{"formula": "VIrAl2", "sg": "Fm-3m, No. 225", "case": "(110) slab, 8.5 Å thick", "xc": "LDA", "γ_surf [J m-2]": 2.2}
{"formula": "BaSr2Ti3O9", "sg": "P4/mmm, No. 123", "case": "neutral oxygen monovacancy (site 4 of 4), 30-atom cell, chemical potentials of the pure elements", "xc": "PBEsol", "remark": "doubtful: the cell's symmetry or starting geometry may have kept it from a lower structure", "E_form [eV]": 5.3}
{"formula": "ZnN6", "sg": "C2, No. 5", "case": "neutral nitrogen monovacancy (site 6 of 8), Zn-rich case, periodic cell with 42 atoms", "xc": "PBEsol", "E_form [eV]": 0.8}
{"formula": "MgSc3Ru2", "sg": "P4/mmm", "case": "Ag substituting for Mg, 25% Ag", "xc": "HISS", "N(E) within ~0.4 eV of EF [states/eV per atom]": 0.437}